MACE-MPA-0 (machine-learned potential) predicts that orthorhombic antiperovskite Ca3OSi (Pnma) (under uniaxial strain of -2.25% in the [100] direction) has a strain energy per atom of 3.698 meV atom⁻¹ and a uniaxial stress (+ tensile, − compressive) of -2.448 GPa.
PET-OMAD-S (machine-learned potential) gives SrHfO3 (Cmcm) (+2% uniaxial strain along [100], other dimensions held) a strain energy per atom of 2.756 meV atom⁻¹ and a uniaxial stress (+ tensile, − compressive) of 2.096 GPa.
HSE06 hybrid DFT gives CuGePS (R3m) (+4.5% shear, axes [0001] and [1-100]) a strain energy per atom of 4.960 meV atom⁻¹ and a shearing stress (τ) of 1.851 GPa.
PET-OMat-S (machine-learned potential) gives SnInO4 (I-4m2) (-3.6% biaxial strain in the (110) plane) a strain energy per atom of 11.22 meV atom⁻¹ and a direction-averaged in-plane stress σ_ip (positive for tension) of -3.191 GPa.
r2SCAN+D3(BJ) predicts that C3H9ClSi (P2_1/m) ((100) plane strained biaxially by +2%) has a strain energy per atom of 0.397 meV atom⁻¹ and a direction-averaged in-plane stress σ_ip (positive for tension) of 0.268 GPa.
EAM (force field) predicts that CoPt2Cu2 (P-3m1) (+2.4% uniaxial strain along [0001], other dimensions held) has a strain energy per atom of 4.821 meV atom⁻¹ and a uniaxial stress (+ tensile, − compressive) of 4.754 GPa.
EAM (force field) predicts that AlAuTi (P6_3/mmc) ((10-10) plane strained biaxially by -1.5%) has a strain energy per atom of 3.682 meV atom⁻¹ and a direction-averaged in-plane stress σ_ip (positive for tension) of -2.242 GPa.
PET-OMat-S (machine-learned potential) predicts that Cd3SSe6Zn4 (Cm) (under uniaxial strain of +0.75% in the [010] direction) has a strain energy per atom of 0.273 meV atom⁻¹ and a uniaxial stress (+ tensile, − compressive) of 0.443 GPa.
rVV10 gives C22H14N2O2S (C2/c) ((100) plane strained biaxially by +1.6%) a strain energy per atom of 0.347 meV atom⁻¹ and a direction-averaged in-plane stress σ_ip (positive for tension) of 0.276 GPa.
EAM (force field) gives Mo3Ti (R-3m) ((11-20) biaxial strain, ε_∥ = +3%, ε_⊥ = 0) a strain energy per atom of 40.21 meV atom⁻¹ and a direction-averaged in-plane stress σ_ip (positive for tension) of 12.37 GPa.
EAM (force field) predicts that Co12Mo2TaW (P-6m2) ((0001) plane strained biaxially by -1%) has a strain energy per atom of 2.750 meV atom⁻¹ and a direction-averaged in-plane stress σ_ip (positive for tension) of -3.710 GPa.
rev-vdW-DF2 predicts that Ag2Co2In3Sb3 (P3m1) (under uniaxial strain of -3.6% in the [1-100] direction) (remark: doubtful) has a strain energy per atom of 4.471 meV atom⁻¹.
MACE-MPA-0 (machine-learned potential) gives Co3NbRuTa (R3m) ((11-20) plane strained biaxially by +0.8%) a strain energy per atom of 1.720 meV atom⁻¹ and a direction-averaged in-plane stress σ_ip (positive for tension) of 2.512 GPa.
r2SCAN+D4 predicts that Sb4Te3 (R-3m) (under uniaxial strain of -4.5% in the [11-20] direction) has a strain energy per atom of 11.16 meV atom⁻¹ and a uniaxial stress (+ tensile, − compressive) of -2.525 GPa.
SCAN predicts that Ca3Ga2O6 (I4/mmm) (under uniaxial strain of -1% in the [100] direction) has a strain energy per atom of 0.236 meV atom⁻¹ and a uniaxial stress (+ tensile, − compressive) of -0.565 GPa.
DFT (PBEsol) predicts that GaIn5P3Sb3 (P3m1) (under uniaxial strain of +1.2% in the [0001] direction) has a strain energy per atom of 1.151 meV atom⁻¹ and a uniaxial stress (+ tensile, − compressive) of 1.076 GPa.
Stillinger-Weber (force field) gives ordered Cd0.5Zn0.5Se (P3m1) ((0001) biaxial strain, ε_∥ = -3.6%, ε_⊥ = 0) a strain energy per atom of 31.89 meV atom⁻¹ and a direction-averaged in-plane stress σ_ip (positive for tension) of -5.800 GPa.
PET-OMat-S (machine-learned potential) gives SnO2 (Fd-3m) (+3% shear strain between [110] and [001]) a strain energy per atom of 2.825 meV atom⁻¹ and a shearing stress (τ) of 1.871 GPa.
DFT (PBEsol) predicts that AgB2CuSe4 (I-4) ((001) plane strained biaxially by +1%) has a strain energy per atom of 1.076 meV atom⁻¹ and a direction-averaged in-plane stress σ_ip (positive for tension) of 1.059 GPa.
PET-MAD-S 1.6+D3(BJ) (machine-learned potential) predicts that AlGaNb2O8 (Cm) (+1% uniaxial strain along [001], other dimensions held) has a strain energy per atom of 1.118 meV atom⁻¹ and a uniaxial stress (+ tensile, − compressive) of 2.934 GPa.
PET-OMat-S (machine-learned potential) predicts that PdPtSi (Amm2) (under uniaxial strain of +1.5% in the [100] direction) has a strain energy per atom of 0.963 meV atom⁻¹ and a uniaxial stress (+ tensile, − compressive) of 1.454 GPa.
PET-MAD-S 1.6 (machine-learned potential) gives ordered Hf2.5Zr0.5Se4 (P1) (under uniaxial strain of +1% in the [001] direction) a strain energy per atom of 0.907 meV atom⁻¹ and a uniaxial stress (+ tensile, − compressive) of 1.278 GPa.
DFT (PBEsol) gives MgRhCo2C (P4/mmm) (+2.25% biaxial strain in the (001) plane) a strain energy per atom of 15.61 meV atom⁻¹ and a direction-averaged in-plane stress σ_ip (positive for tension) of 9.506 GPa.
r2SCAN meta-GGA predicts that Sb2SrZn2 (P-3m1) (under uniaxial strain of -1.2% in the [1-100] direction) has a strain energy per atom of 0.795 meV atom⁻¹ and a uniaxial stress (+ tensile, − compressive) of -0.952 GPa.